Calculated properties

Calculations on Li₂PdP₂O₇ (space group Imma) with DFT (r2SCAN) yield a Pd 4d orbital occupancy per atom of 8.6, an occupied Pd 4d band centre relative to the VBM of -2.28 eV, a P 3p orbital occupancy per atom of 1.1, an occupied P 3p band centre relative to the VBM of -7.13 eV, an O 2p orbital occupancy per atom of 5.0 and an occupied O 2p band centre relative to the VBM of -4.78 eV.